With r²SCAN, we obtain for Tl2ZrO3 [P21/m] a separation ΔE between the top valence band and the next lower band at the hole band edge of 0.81 eV.
With a calculation of effective masses (r²SCAN on HSE06's structure, without spin-orbit coupling), we obtain for Cu7PS6 [P213] a separation ΔE between the top valence band and the next lower band at the hole band edge of 0.00 eV.
With r²SCAN+U, we obtain for Ni5ZrO4(BO3)2 [Pnma] a separation ΔE between the top valence band and the next lower band at the hole band edge of 0.14 eV, a minimum VB1–VB2 splitting over states near the VBM of 0.03 eV and an abs(E_v↑ − E_v↓) of 0.00 eV.
Calculations on B1 baria with a calculation of effective masses (r²SCAN on HSE06's structure, without spin-orbit coupling) yield a separation ΔE between the top valence band and the next lower band at the hole band edge of 0.24 eV.
With r²SCAN, we obtain for Ga2CdSe2 [R-3m] (remark: or more) a separation ΔE between the top valence band and the next lower band at the hole band edge of 3.00 eV.
Calculations on Cd2HgS3 [Cc] with a calculation of effective masses (r²SCAN on HSE06's structure, without spin-orbit coupling) yield a separation ΔE between the top valence band and the next lower band at the hole band edge of 0.01 eV.
Calculations on Ruddlesden–Popper Ti3Sr4O10 with r²SCAN yield a separation ΔE between the top valence band and the next lower band at the hole band edge of 0.02 eV, a minimum VB1–VB2 splitting over states near the VBM of 0.00 eV and an abs(E_v↑ − E_v↓) of 0.00 eV.
Calculations on GaGeO3 [P-31m] with a calculation of effective masses (r²SCAN on HSE06's structure, without spin-orbit coupling) yield a separation ΔE between the top valence band and the next lower band at the hole band edge of 1.01 eV.